Relaxed structures from a DFT study of these cases:
- an O vacancy with 2 N in place of 2 O beside it near the interface of HfO2 on Si(001)
- an O vacancy near the interface of HfO2 on Si(001)

They can include metastable forms and reference structures, such as a clean host or a free molecule. Learned potentials proposed many of the starting structures, and made any amorphous part.

A periodic cell (H4Hf39N2O87Si104, charge -2), relaxed in r2SCAN:
236
Lattice="10.8885 0 0 0 10.8885 0 -0.3885 -0.5417 31.6355" pbc="T T T"
O 6.651 9.751 0.008
O 1.425 9.456 0.128
O 1.243 4.232 0.264
Si 7.721 8.494 0.385
Si 0.202 10.526 0.369
Si 5.551 0.011 0.5
Si 2.431 3.124 0.535
Si 0.008 5.257 0.614
Si 5.898 5.027 0.724
Si 2.488 8.329 0.672
Si 7.544 3.257 0.776
Si 1.258 1.38 1.671
Si 9.409 9.54 1.727
Si 4.033 4.152 1.911
Si 1.202 6.836 1.919
Si 6.749 6.882 1.876
Si 4.029 9.629 1.85
Si 6.671 1.454 1.966
Si 9.372 4.124 1.966
Si 8.119 0.05 3.175
Si 2.61 0.095 3.167
Si 10.784 2.681 3.17
Si 2.639 5.515 3.242
Si 5.341 8.218 3.22
Si 10.711 8.214 3.216
Si 5.277 2.753 3.329
Si 8.099 5.571 3.312
Si 1.256 4.098 4.542
Si 1.228 9.6 4.535
Si 3.922 1.394 4.645
Si 9.438 1.383 4.593
Si 6.682 4.162 4.609
Si 3.963 6.884 4.609
Si 6.727 9.586 4.553
Si 9.441 6.887 4.677
Si 5.34 0.031 5.941
Si 8.059 2.765 5.935
Si 2.577 8.236 5.937
Si 10.774 0.034 5.963
Si 2.581 2.776 5.979
Si 5.311 5.509 5.976
Si 10.809 5.47 5.95
Si 8.044 8.244 5.979
Si 1.226 1.409 7.326
Si 6.691 1.403 7.317
Si 3.951 4.138 7.347
Si 9.42 4.123 7.301
Si 1.251 6.848 7.333
Si 6.68 6.873 7.323
Si 3.961 9.569 7.302
Si 9.405 9.583 7.352
Si 8.052 5.494 8.647
Si 2.604 0.048 8.656
Si 8.033 0.045 8.72
Si 5.33 2.766 8.689
Si 10.76 2.768 8.686
Si 2.595 5.494 8.73
Si 5.3 8.207 8.684
Si 10.752 8.197 8.699
Si 3.944 1.399 10.036
Si 6.703 4.156 10.031
Si 1.246 9.58 10.024
Si 9.403 1.428 10.061
Si 1.213 4.117 10.085
Si 9.379 6.826 10.061
Si 3.977 6.85 10.086
Si 6.638 9.554 10.074
Si 5.273 0.046 11.425
Si -0.101 0.059 11.39
Si 2.599 2.744 11.424
Si 8.062 2.824 11.408
Si 5.341 5.466 11.442
Si 7.968 8.137 11.425
Si 2.594 8.23 11.405
Si 10.716 5.465 11.452
Si 9.361 9.562 12.639
Si 6.654 1.472 12.69
Si 1.256 6.828 12.733
Si 1.24 1.41 12.818
Si 3.994 4.075 12.79
Si 3.913 9.574 12.829
Si 9.391 4.115 12.898
Si 6.658 6.764 12.911
Si 8.091 0.164 13.923
Si 10.703 8.2 13.973
Si 2.635 5.463 14.096
Si 2.565 0.061 14.234
Si -0.101 2.736 14.229
Si 5.345 2.729 14.206
Si 5.241 8.181 14.187
Si 7.964 5.347 14.375
Si 6.68 9.725 15.211
Si 9.098 1.63 15.437
Si 9.464 6.832 15.442
Si 1.058 9.558 15.43
Si 3.966 1.428 15.623
Si 1.353 4.136 15.559
Si 3.837 6.839 15.602
Si 6.486 4.019 15.854
Si 8.115 8.437 16.444
Si 10.264 -0.048 16.483
Si 1.921 7.749 16.639
Si 0.343 5.923 16.724
Si 5.478 0.032 16.854
Si 3.103 3.226 16.987
Si 4.845 5.237 17.063
O 9.177 9.622 17.164
O 7.046 7.715 17.401
O 6.439 1.087 17.673
Si 6.829 2.695 17.913
O 10.662 0.515 18.004
H 2.173 8.144 18.043
O 4.914 9.826 18.009
H 8.295 2.782 18.128
O -0.004 5.451 18.249
N 2.711 2.442 18.47
O 5.45 5.937 18.482
Hf 5.908 7.968 19.019
Hf 9.309 10.245 19.216
N 5.952 3.281 19.265
Hf 1.15 1.472 19.365
O 7.681 9.077 19.453
O 1.674 10.312 19.515
O 3.785 7.831 19.626
Hf 3.616 9.928 19.717
O -0.244 2.836 19.845
O 8.51 6.142 19.756
O 8.134 0.856 19.894
Hf 10.074 4.814 19.924
Hf 4.032 3.018 20.14
O 10.153 8.685 20.132
O 4.51 0.894 20.259
Hf 6.789 4.955 20.381
O 2.532 4.438 20.508
O 8.462 3.742 20.634
O 5.392 9.446 20.659
O 10.498 0.327 20.774
O 6.503 7.15 20.827
Hf 6.414 0.378 20.883
Hf 3.217 6.423 21.041
O 2.174 1.878 21.102
O 4.844 4.938 21.079
Hf 8.464 7.809 21.063
Hf 9.195 1.968 21.347
Hf 0.814 9.539 21.423
O 0.356 5.19 21.477
O 1.465 7.559 21.531
O 2.861 10.021 21.668
O 7.561 9.812 21.908
O 7.21 1.824 22.107
Hf 1.615 3.672 22.227
O 4.335 2.669 22.306
O 9.105 6.235 22.317
O 4.249 7.406 22.36
O 6.897 4.824 22.48
O -0.252 2.749 22.58
O 10.039 8.588 22.621
Hf 3.38 0.806 22.703
Hf 5.638 8.692 22.65
O 5.378 0.054 22.813
O 3.025 5.21 22.906
Hf 0.131 6.659 22.938
Hf 5.042 4.398 23.237
O 9.17 0.699 23.285
O 7.458 7.923 23.311
O 0.8 10.357 23.357
O 2.038 2.061 23.607
Hf 8.678 9.671 23.654
Hf 7.805 5.951 23.949
O 0.828 4.942 23.991
Hf 0.19 1.355 24.062
Hf 6.777 1.461 24.071
O 1.597 7.589 24.295
O 5.687 5.983 24.441
O 3.189 10.447 24.399
O 6.244 3.272 24.604
O 5.082 8.58 24.669
O 9.909 6.619 24.767
Hf 2.616 5.853 24.878
O 6.833 -0.365 24.989
O 3.7 4.108 25.076
O 8.577 4.424 25.103
O 4.849 1.349 25.217
Hf 1.568 9.46 25.188
O 0.262 2.78 25.489
O 8.226 1.625 25.592
O 9.039 9.502 25.587
Hf 10.502 4.702 25.701
Hf 4.754 10.28 25.73
O 0.726 0.326 25.795
O 7.606 6.922 25.863
Hf 5.639 7.2 26.111
Hf 4.383 2.881 26.449
O 3.62 6.742 26.423
O 1.385 5.529 26.457
Hf 9.383 7.655 26.534
Hf 7.662 3.344 26.627
O 3.059 9.338 26.672
O 0.344 8.562 26.761
Hf 7.879 -0.126 26.92
O 5.797 4.322 26.87
O 6.143 9.138 27.012
Hf 0.382 1.766 27.31
O 2.46 2.679 27.328
O 9.672 3.314 27.263
O 9.872 5.893 27.448
O 6.672 1.701 27.452
O 9.708 0.425 27.739
O 4.323 0.403 27.769
Hf 2.184 6.584 28.024
O 8.787 8.807 28.126
O 6.024 6.797 28.173
O 1.334 0.16 28.49
O 7.738 4.26 28.647
Hf -0.218 9.703 28.616
Hf 3.014 9.845 28.582
O 3.567 5.319 28.724
O 4.676 2.987 28.757
O 6.992 -0.285 28.941
Hf 5.782 4.913 28.854
O 1.641 8.376 28.949
Hf 9.968 4.521 28.96
Hf 5.55 1.149 29.105
O 0.429 2.908 29.052
Hf 2.417 3.6 29.124
O 1.08 5.301 29.103
Hf 6.477 8.599 29.108
O 4.528 8.835 29.369
O 7.559 7.489 30.488
O 10.182 10.192 30.484
O 2.72 2.425 30.706
O 4.756 0.329 30.804
O 5.405 4.885 30.797
O 9.744 5.068 30.87
H 7.4 2.34 30.957
H 2.744 7.092 31.158

A periodic cell (H4Hf39N2O87Si104, charge -2), relaxed in r2SCAN:
236
Lattice="10.8885 0 0 0 10.8885 0 -0.3885 -0.5417 31.6355" pbc="T T T"
O 6.652 9.771 0.003
O 1.419 9.471 0.128
O 1.237 4.242 0.263
Si 7.715 8.507 0.383
Si 0.194 10.537 0.373
Si 5.551 0.029 0.503
Si 2.421 3.13 0.53
Si 0.001 5.265 0.616
Si 5.892 5.034 0.73
Si 2.484 8.342 0.665
Si 7.544 3.268 0.776
Si 1.251 1.39 1.671
Si 9.404 9.547 1.727
Si 4.027 9.64 1.842
Si 4.026 4.156 1.906
Si 1.199 6.846 1.911
Si 6.745 6.892 1.873
Si 6.673 1.466 1.968
Si 9.368 4.133 1.969
Si 2.608 0.104 3.161
Si 8.117 0.058 3.173
Si 10.78 2.69 3.168
Si 2.635 5.523 3.233
Si 5.337 8.229 3.212
Si 10.709 8.222 3.211
Si 5.274 2.762 3.325
Si 8.097 5.583 3.308
Si 1.254 4.107 4.534
Si 1.226 9.608 4.526
Si 6.724 9.593 4.545
Si 3.92 1.401 4.638
Si 9.434 1.39 4.588
Si 6.679 4.173 4.601
Si 3.959 6.893 4.597
Si 9.44 6.895 4.671
Si 5.338 0.036 5.931
Si 8.054 2.773 5.926
Si 10.809 5.477 5.941
Si 2.575 8.244 5.926
Si 10.773 0.042 5.953
Si 2.579 2.784 5.969
Si 5.307 5.521 5.962
Si 8.041 8.252 5.969
Si 1.224 1.416 7.314
Si 6.687 1.41 7.306
Si 3.95 4.149 7.33
Si 9.419 4.13 7.289
Si 1.252 6.855 7.322
Si 6.676 6.881 7.309
Si 3.959 9.575 7.29
Si 9.404 9.59 7.338
Si 2.6 0.054 8.641
Si 8.047 5.499 8.627
Si 8.036 0.054 8.703
Si 5.323 2.773 8.671
Si 10.76 2.777 8.673
Si 2.597 5.502 8.716
Si 5.299 8.215 8.672
Si 10.753 8.205 8.683
Si 3.933 1.411 10.018
Si 9.412 1.429 10.047
Si 6.707 4.151 10.009
Si 9.38 6.827 10.033
Si 1.254 9.579 10.011
Si 1.216 4.122 10.069
Si 3.98 6.853 10.072
Si 6.641 9.57 10.052
Si -0.088 0.065 11.376
Si 5.263 0.06 11.396
Si 2.593 2.753 11.421
Si 8.07 2.822 11.391
Si 5.344 5.456 11.412
Si 10.727 5.481 11.425
Si 7.97 8.14 11.388
Si 2.596 8.232 11.394
Si 9.376 9.555 12.603
Si 6.62 1.508 12.664
Si 1.26 6.825 12.726
Si 1.243 1.407 12.828
Si 3.969 4.106 12.776
Si 3.923 9.585 12.8
Si 9.392 4.138 12.866
Si 6.642 6.79 12.855
Si 7.996 0.08 13.839
Si -0.169 8.208 13.966
Si 2.677 5.52 14.113
Si 5.169 8.114 14.145
Si 2.6 0.063 14.236
Si -0.047 2.821 14.222
Si 5.324 2.769 14.193
Si 7.982 5.411 14.305
Si 6.672 9.589 15.153
Si 9.307 1.362 15.274
Si 9.523 6.807 15.431
Si 1.181 9.46 15.427
Si 4.023 1.405 15.636
Si 1.457 4.139 15.593
Si 4.038 6.657 15.662
Si 6.59 4.041 15.773
Si 8.151 8.383 16.432
Si 10.399 -0.23 16.525
Si 2.095 7.648 16.591
Si 0.41 5.911 16.731
Si 5.592 -0.006 16.781
Si 7.761 2.271 16.79
Si 3.179 3.152 17.058
O 9.221 9.553 17.171
O 6.77 1.03 17.325
O 7.079 7.739 17.425
Si 5.28 4.505 17.782
O 10.652 0.489 17.998
H 8.513 2.775 17.969
H 2.241 8.144 17.984
O 5.03 9.919 18.047
O -0.019 5.461 18.244
N 2.667 2.364 18.499
O 5.642 5.946 18.621
Hf 5.93 7.976 19.039
N 5.701 3.519 19.154
Hf 9.282 10.248 19.232
Hf 1.113 1.453 19.406
O 7.665 9.094 19.488
O 1.661 10.294 19.529
O 3.801 7.842 19.622
Hf 3.623 9.955 19.714
O 10.607 2.841 19.847
O 8.498 6.182 19.796
O 8.094 0.867 19.88
Hf 10.035 4.828 19.91
O 10.139 8.7 20.146
Hf 3.97 3.014 20.173
O 4.535 0.915 20.26
Hf 6.738 5.001 20.412
O 2.501 4.446 20.522
O 8.395 3.739 20.561
O 5.368 9.447 20.684
O 10.457 0.333 20.778
Hf 6.408 0.35 20.905
O 6.493 7.196 20.914
O 2.13 1.87 21.139
Hf 3.206 6.447 21.062
Hf 8.463 7.822 21.107
O 4.811 5.009 21.19
Hf 9.152 1.991 21.33
Hf 0.807 9.541 21.43
O 0.305 5.199 21.475
O 1.438 7.568 21.546
O 2.855 10.052 21.662
O 7.558 9.809 21.93
O 7.172 1.84 22.1
Hf 1.567 3.688 22.241
O 4.319 2.672 22.326
O 9.074 6.242 22.353
O 4.176 7.46 22.395
O 6.885 4.801 22.523
O 10.588 2.76 22.579
O 10.021 8.593 22.639
Hf 3.358 0.817 22.741
Hf 5.624 8.681 22.665
O 5.363 0.049 22.83
O 2.974 5.223 22.926
Hf 0.104 6.663 22.956
O 9.124 0.717 23.297
Hf 5.007 4.41 23.265
O 7.448 7.944 23.369
O 0.772 10.372 23.359
O 2.001 2.081 23.623
Hf 8.665 9.682 23.678
O 0.787 4.946 24
Hf 7.774 5.958 23.971
Hf 0.153 1.368 24.065
Hf 6.755 1.47 24.076
O 1.561 7.595 24.313
O 5.653 6.006 24.445
O 3.153 10.438 24.407
O 6.219 3.269 24.662
O 5.064 8.589 24.69
O 9.884 6.632 24.792
Hf 2.586 5.86 24.895
O 6.808 -0.345 25.003
O 3.68 4.12 25.089
O 8.552 4.432 25.114
O 4.793 1.351 25.183
Hf 1.533 9.465 25.2
O 0.228 2.788 25.495
O 8.21 1.634 25.61
O 9.007 9.51 25.613
Hf 10.472 4.711 25.718
Hf 4.726 10.289 25.734
O 0.686 0.332 25.797
O 7.574 6.909 25.901
Hf 5.61 7.211 26.131
Hf 4.384 2.884 26.45
O 3.591 6.749 26.438
O 1.356 5.532 26.47
Hf 7.627 3.361 26.63
Hf 9.348 7.658 26.557
O 3.03 9.341 26.677
O 0.311 8.571 26.782
Hf 7.849 -0.103 26.919
O 5.766 4.362 26.88
O 6.12 9.155 27.024
Hf 0.357 1.777 27.313
O 2.442 2.689 27.326
O 9.643 3.322 27.273
O 6.584 1.727 27.412
O 9.847 5.901 27.467
O 9.68 0.439 27.75
O 4.281 0.42 27.767
Hf 2.154 6.59 28.037
O 8.754 8.816 28.149
O 5.988 6.825 28.2
O 1.307 0.169 28.492
Hf -0.25 9.718 28.62
Hf 2.983 9.852 28.584
O 7.706 4.265 28.653
O 3.54 5.337 28.745
O 4.649 3.006 28.761
O 6.973 -0.243 28.934
Hf 5.755 4.935 28.862
Hf 9.943 4.523 28.97
O 1.623 8.381 28.962
Hf 5.509 1.164 29.101
O 0.408 2.912 29.056
Hf 2.398 3.606 29.121
O 1.052 5.304 29.114
Hf 6.467 8.629 29.115
O 4.518 8.887 29.385
O 7.55 7.502 30.488
O 10.163 10.205 30.494
O 2.703 2.424 30.699
O 4.753 0.364 30.821
O 5.387 4.894 30.806
O 9.722 5.073 30.88
H 7.408 2.354 30.96
H 2.737 7.106 31.15

A periodic cell (H4Hf39N2O87Si104, charge -2), relaxed in r2SCAN:
236
Lattice="10.8885 0 0 0 10.8885 0 -0.3885 -0.5417 31.6355" pbc="T T T"
O 6.586 9.646 0.075
O 1.407 9.389 0.157
O 1.221 4.168 0.308
Si 7.69 8.421 0.412
Si 0.199 10.481 0.385
Si 5.496 10.809 0.535
Si 2.425 3.078 0.559
Si 0.003 5.212 0.648
Si 5.882 4.979 0.724
Si 2.469 8.263 0.69
Si 7.514 3.199 0.776
Si 1.254 1.326 1.685
Si 9.391 9.489 1.722
Si 4.021 4.112 1.925
Si 1.191 6.781 1.949
Si 6.732 6.815 1.899
Si 3.994 9.556 1.889
Si 6.64 1.392 1.959
Si 9.349 4.064 1.963
Si 2.587 0.041 3.185
Si 8.099 -0.003 3.165
Si 10.766 2.626 3.166
Si 5.323 8.153 3.235
Si 10.689 8.169 3.216
Si 5.262 2.701 3.327
Si 2.63 5.465 3.259
Si 8.082 5.505 3.317
Si 1.236 4.046 4.536
Si 1.201 9.549 4.538
Si 6.71 9.537 4.545
Si 3.906 1.346 4.641
Si 9.414 1.331 4.583
Si 6.663 4.106 4.608
Si 3.947 6.831 4.623
Si 9.422 6.834 4.668
Si 5.324 -0.017 5.927
Si 8.038 2.714 5.926
Si 10.793 5.422 5.937
Si 2.556 8.19 5.931
Si 10.749 -0.014 5.954
Si 2.561 2.727 5.967
Si 5.296 5.453 5.972
Si 8.026 8.194 5.965
Si 1.203 1.364 7.307
Si 6.667 1.357 7.302
Si 3.93 4.088 7.332
Si 9.4 4.079 7.28
Si 1.231 6.801 7.317
Si 6.661 6.827 7.305
Si 3.941 9.528 7.283
Si 9.383 9.534 7.335
Si 2.58 0.004 8.631
Si 8.036 5.453 8.622
Si 8.013 0.002 8.692
Si 5.301 2.713 8.672
Si 10.739 2.727 8.658
Si 2.578 5.45 8.704
Si 5.28 8.165 8.655
Si 10.736 8.154 8.677
Si 3.907 1.349 10.018
Si 9.388 1.383 10.025
Si 1.193 4.074 10.047
Si 6.683 4.11 9.989
Si 9.366 6.784 10.032
Si 1.23 9.537 9.999
Si 6.618 9.518 10.033
Si 3.952 6.816 10.051
Si -0.118 0.021 11.357
Si 5.24 -0.014 11.388
Si 2.554 2.7 11.398
Si 8.046 2.778 11.357
Si 5.321 5.43 11.379
Si 10.72 5.434 11.413
Si 7.957 8.115 11.374
Si 2.574 8.193 11.38
Si 6.606 1.444 12.616
Si 9.358 9.524 12.606
Si 3.947 4.063 12.713
Si 1.233 6.808 12.714
Si 1.204 1.357 12.81
Si 9.375 4.089 12.824
Si 6.631 6.757 12.819
Si 3.887 9.528 12.813
Si 7.983 0.065 13.838
Si 10.687 8.173 13.974
Si 5.288 2.711 14.093
Si 2.624 5.44 14.056
Si 2.56 0.029 14.225
Si -0.103 2.763 14.198
Si 7.983 5.389 14.231
Si 5.213 8.104 14.151
Si 6.655 9.619 15.181
Si 9.239 1.361 15.314
Si 9.454 6.794 15.431
Si 1.119 9.457 15.433
Si 1.37 4.118 15.531
Si 3.967 1.423 15.571
Si 6.538 4.042 15.603
Si 3.897 6.712 15.6
Si 8.078 8.356 16.468
Si 10.315 -0.261 16.567
Si 1.984 7.641 16.637
Si 5.513 0.053 16.748
Si 0.342 5.876 16.707
Si 7.667 2.341 16.792
Si 3.099 3.18 16.962
Si 4.931 5.075 17.059
O 9.168 9.506 17.19
O 6.652 1.125 17.303
O 6.931 7.644 17.334
O 10.596 0.444 18.02
H 8.378 2.892 17.969
H 2.197 8.06 18.038
O 4.934 10.01 17.979
O -0.002 5.417 18.213
N 2.6 2.504 18.43
O 5.534 5.684 18.474
Hf 5.942 8.014 19.062
Hf 9.235 10.231 19.319
Hf 1.106 1.469 19.372
O 7.722 8.964 19.377
O 1.664 10.315 19.518
O 3.87 7.889 19.575
Hf 3.644 9.988 19.74
O 8.091 0.891 19.849
O 10.575 2.814 19.751
O 8.561 6.108 19.786
N 5.907 2.966 19.897
Hf 10.102 4.831 19.951
Hf 3.873 3.142 20.162
O 4.163 1.006 20.291
O 10.12 8.689 20.259
Hf 6.764 4.858 20.377
O 2.462 4.619 20.547
O 8.51 3.752 20.642
O 5.496 9.693 20.59
Hf 6.228 1.071 20.694
O 6.506 7.095 20.7
O 10.468 0.329 20.793
O 1.967 1.966 21.124
O 4.807 5.077 21.089
Hf 3.321 6.59 21.131
Hf 8.389 7.793 21.124
Hf 9.244 1.99 21.337
Hf 0.814 9.555 21.453
O 0.304 5.21 21.56
O 1.483 7.599 21.568
O 2.876 10.002 21.668
O 7.681 9.789 21.862
O 7.346 1.946 22.153
O 3.947 2.914 22.277
Hf 1.666 3.775 22.309
O 4.422 7.675 22.306
O 9.116 6.295 22.391
O 6.89 4.898 22.469
Hf 3.243 0.886 22.622
O -0.243 2.788 22.59
O 5.284 0.496 22.653
Hf 5.718 9.101 22.675
O 10.143 8.652 22.805
O 3.033 5.446 22.961
Hf 0.143 6.714 22.971
Hf 5.008 4.496 23.191
O 0.951 -0.378 23.324
O 7.383 7.905 23.253
O 9.174 0.732 23.421
O 2.03 2.15 23.69
Hf 8.622 9.701 23.683
Hf 6.801 1.455 24.033
Hf 7.799 5.97 23.97
Hf 0.193 1.423 24.078
O 0.854 4.992 24.063
O 1.612 7.674 24.348
O 3.29 -0.293 24.426
O 6.015 3.214 24.375
O 6.665 10.319 24.42
O 5.688 5.949 24.509
O 4.964 8.539 24.727
O 9.911 6.613 24.824
Hf 2.607 5.947 24.938
O 3.631 4.176 25.094
O 8.525 4.38 25.191
Hf 1.639 9.559 25.169
O 0.217 2.813 25.536
O 5.127 1.314 25.571
Hf 10.482 4.756 25.741
O 8.842 9.566 25.694
O 0.737 0.368 25.817
O 7.979 1.474 25.765
Hf 4.794 10.244 25.797
O 7.62 6.973 25.857
Hf 5.647 7.221 26.073
Hf 4.342 2.936 26.402
O 1.379 5.576 26.535
O 3.633 6.775 26.507
Hf 9.383 7.729 26.539
O 0.324 8.674 26.72
O 3.066 9.418 26.708
Hf 7.751 3.263 26.801
O 5.887 4.16 26.885
O 6.214 9.183 27.029
Hf 7.98 -0.143 27.262
Hf 0.445 1.788 27.344
O 2.467 2.651 27.349
O 9.726 3.333 27.349
O 9.881 5.949 27.502
O 4.454 0.322 27.915
O 9.799 0.44 27.856
O 7.09 1.704 28.009
Hf 2.244 6.582 28.083
O 6.04 6.731 28.133
O 8.867 8.838 28.21
O 1.412 0.167 28.547
Hf 3.08 9.863 28.643
O 7.789 4.329 28.721
O 3.617 5.267 28.723
Hf -0.105 9.666 28.651
O 4.692 2.938 28.769
Hf 5.81 4.868 28.858
Hf 10.025 4.576 29.002
O 1.64 8.386 28.956
O 0.481 2.925 29.098
Hf 6.409 8.49 29.146
O 6.952 -0.441 29.151
Hf 5.609 1.145 29.248
Hf 2.459 3.577 29.156
O 1.142 5.307 29.192
O 4.462 8.632 29.388
O 7.507 7.404 30.52
O 10.211 10.186 30.51
O 2.753 2.409 30.75
O 4.656 0.197 30.832
O 5.403 4.847 30.802
O 9.758 5.084 30.919
H 7.361 2.284 30.954
H 2.733 7.031 31.179

A periodic cell (H4Hf39N2O87Si104, charge -1, net moment 1 μB), relaxed in r2SCAN:
236
Lattice="10.8885 0 0 0 10.8885 0 -0.3885 -0.5417 31.6355" pbc="T T T"
O 1.398 9.4 0.139
O 1.241 4.201 0.269
Si 7.707 8.444 0.373
Si 0.196 10.491 0.383
Si 2.426 3.088 0.535
Si 5.525 10.846 0.486
Si 0.009 5.223 0.639
Si 5.882 4.989 0.719
Si 2.471 8.277 0.665
Si 7.523 3.212 0.756
Si 1.259 1.337 1.673
Si 9.395 9.493 1.717
Si 4.017 9.57 1.842
Si 6.658 1.401 1.945
Si 4.027 4.106 1.914
Si 1.203 6.789 1.937
Si 6.745 6.833 1.872
Si 9.361 4.065 1.95
Si 2.606 0.041 3.159
Si 8.105 -0.001 3.161
Si 10.773 2.627 3.16
Si 2.636 5.462 3.248
Si 5.332 8.162 3.212
Si 10.699 8.168 3.211
Si 5.272 2.698 3.318
Si 8.093 5.513 3.298
Si 1.247 4.039 4.532
Si 1.222 9.546 4.526
Si 6.719 9.53 4.539
Si 3.92 1.335 4.633
Si 9.429 1.325 4.581
Si 6.679 4.104 4.597
Si 3.963 6.827 4.609
Si 9.435 6.828 4.662
Si 5.335 -0.03 5.927
Si 10.768 -0.023 5.95
Si 8.051 2.706 5.923
Si 10.803 5.411 5.936
Si 2.571 8.179 5.925
Si 2.572 2.712 5.962
Si 5.311 5.446 5.968
Si 8.037 8.184 5.96
Si 1.221 1.347 7.314
Si 6.684 1.34 7.301
Si 3.946 4.067 7.325
Si 9.416 4.063 7.285
Si 1.248 6.784 7.316
Si 6.68 6.814 7.31
Si 3.958 9.508 7.288
Si 9.403 9.518 7.332
Si 2.597 -0.021 8.641
Si 8.05 5.432 8.63
Si 8.032 -0.019 8.692
Si 5.313 2.688 8.672
Si 10.758 2.71 8.668
Si 2.596 5.424 8.702
Si 5.298 8.146 8.669
Si 10.751 8.132 8.679
Si 3.933 1.314 10.034
Si 9.405 1.359 10.031
Si 6.689 4.086 9.99
Si 9.389 6.756 10.041
Si 1.254 9.499 10.009
Si 6.645 9.497 10.049
Si 1.223 4.049 10.063
Si 3.974 6.776 10.057
Si -0.096 -0.011 11.355
Si 5.264 -0.046 11.421
Si 2.59 2.671 11.418
Si 8.047 2.754 11.355
Si -0.137 5.413 11.429
Si 5.332 5.39 11.405
Si 2.599 8.141 11.391
Si 7.97 8.073 11.389
Si 9.38 9.488 12.599
Si 6.612 1.444 12.651
Si 1.24 1.311 12.808
Si 3.966 4.031 12.77
Si 9.379 4.066 12.807
Si 6.637 6.716 12.848
Si 1.276 6.762 12.759
Si 3.934 9.438 12.831
Si 7.988 0.019 13.813
Si -0.165 8.156 13.978
Si -0.109 2.718 14.149
Si 2.66 5.394 14.15
Si 2.601 -0.054 14.202
Si 5.323 2.714 14.184
Si 8.005 5.358 14.249
Si 5.2 7.985 14.237
Si 6.672 9.559 15.153
Si 9.283 1.295 15.263
Si 9.485 6.775 15.421
Si 1.307 4.047 15.535
Si 1.193 9.394 15.451
Si 4.008 1.301 15.57
Si 6.638 4.008 15.716
Si 3.958 6.519 15.803
Si 8.183 8.409 16.435
Si 10.427 -0.244 16.532
Si 0.331 5.84 16.716
Si 2.012 7.557 16.674
Si 5.591 -0.016 16.77
Si 7.763 2.248 16.783
Si 2.929 2.925 16.879
O 9.263 9.544 17.187
O 6.754 1.027 17.317
O 7.093 7.863 17.45
Si 5.355 4.849 17.602
O 10.653 0.526 17.982
H 8.511 2.756 17.957
O 5.015 9.948 18.046
H 2.098 8.005 18.085
O -0.089 5.421 18.23
N 2.599 2.407 18.448
O 5.784 6.127 18.606
N 5.484 3.698 18.874
Hf 5.949 8.131 19.068
Hf 9.285 10.316 19.245
Hf 1.06 1.508 19.425
O 7.655 9.212 19.527
O 1.646 10.352 19.537
O 3.805 7.93 19.615
Hf 3.613 10.046 19.734
O 8.507 6.289 19.822
O 8.094 0.943 19.878
O 10.566 2.907 19.856
Hf 10.004 4.904 19.946
Hf 3.937 3.108 20.087
O 4.564 1.013 20.196
O 10.124 8.778 20.183
Hf 6.726 5.141 20.365
O 8.329 3.812 20.494
O 2.48 4.518 20.483
O 5.348 9.54 20.716
O 10.446 0.411 20.779
Hf 6.411 0.424 20.919
O 6.494 7.294 20.922
O 2.107 1.933 21.113
O 4.806 5.073 21.104
Hf 3.197 6.523 21.053
Hf 8.461 7.909 21.17
Hf 9.14 2.074 21.328
O 0.317 5.276 21.483
O 1.442 7.651 21.546
Hf 0.804 9.611 21.455
O 2.866 10.132 21.667
O 7.536 9.886 21.966
O 7.178 1.927 22.082
Hf 1.585 3.765 22.236
O 4.262 2.777 22.259
O 9.095 6.313 22.366
O 4.196 7.515 22.381
O 6.88 4.963 22.452
O 10.584 2.836 22.575
Hf 3.344 0.907 22.732
O 10.028 8.682 22.684
Hf 5.623 8.755 22.69
O 5.354 0.176 22.845
O 2.978 5.307 22.9
Hf 0.119 6.737 22.974
Hf 5.028 4.483 23.216
O 9.118 0.787 23.314
O 7.457 7.996 23.364
O 0.824 10.473 23.351
O 2.003 2.176 23.62
Hf 8.638 9.756 23.733
O 0.809 5.014 24.007
Hf 7.784 6.003 23.989
Hf 0.157 1.444 24.066
Hf 6.798 1.54 24.076
O 1.587 7.681 24.31
O 3.189 -0.289 24.453
O 6.244 3.36 24.462
O 5.663 6.065 24.451
O 5.048 8.665 24.689
O 9.903 6.677 24.799
Hf 2.604 5.938 24.889
O 6.837 -0.311 25.008
O 3.684 4.191 25.076
O 8.558 4.485 25.154
Hf 1.57 9.549 25.221
O 4.932 1.456 25.34
O 0.235 2.844 25.507
O 8.189 1.691 25.63
O 9.047 9.57 25.64
Hf 10.492 4.771 25.729
O 0.685 0.395 25.797
Hf 4.766 10.365 25.77
O 7.595 6.99 25.889
Hf 5.626 7.28 26.123
O 3.61 6.814 26.438
Hf 4.306 2.972 26.479
O 1.382 5.6 26.473
Hf 9.38 7.711 26.563
Hf 7.687 3.375 26.701
O 3.054 9.423 26.693
O 0.347 8.626 26.767
O 5.812 4.3 26.875
Hf 7.879 -0.094 27.007
O 6.132 9.185 27.041
Hf 0.364 1.818 27.336
O 9.684 3.377 27.302
O 2.416 2.731 27.353
O 9.876 5.956 27.48
O 6.831 1.727 27.641
O 4.364 0.432 27.812
O 9.706 0.477 27.783
Hf 2.192 6.636 28.047
O 6.003 6.811 28.163
O 8.792 8.864 28.152
O 1.337 0.213 28.5
Hf -0.2 9.742 28.634
Hf 3.026 9.901 28.618
O 7.742 4.329 28.685
O 3.565 5.337 28.708
O 4.662 3.01 28.756
Hf 5.773 4.937 28.862
O 6.959 -0.31 29.015
Hf 9.971 4.583 28.995
O 1.632 8.435 28.961
O 0.418 2.956 29.089
O 1.084 5.353 29.135
Hf 6.436 8.597 29.145
Hf 5.571 1.189 29.161
Hf 2.398 3.637 29.162
O 4.478 8.781 29.368
O 7.538 7.439 30.477
O 10.19 10.202 30.505
O 2.724 2.415 30.706
O 4.705 0.276 30.797
O 5.371 4.87 30.799
H 7.357 2.296 30.928
O 9.745 5.087 30.912
H 2.715 7.042 31.144
O 6.236 9.153 31.616
